Simulation summary

Compound & Space group & Functional & Result \\
\hline
monoclinic AlGa$_2$ & C2/m, no. 12 & MS0 & atomic volume 17.3 A^3/atom \\
orthorhombic AlCsSe$_2$ & Ama2, no. 40 & DFT-HSE06 & calculated bandgap 3.55 eV \\
tetragonal silicon carbide & P$\bar{4}$m2, no. 115 & DFT-PBEsol & near-Fermi-level density of states (DOS, window half-width ≈ 0.2 eV) 0.237 states/eV per atom \\
Ba4RhAsCl2 & P2/m & DFT-r2SCAN & electron effective mass 0.53 m_0 \\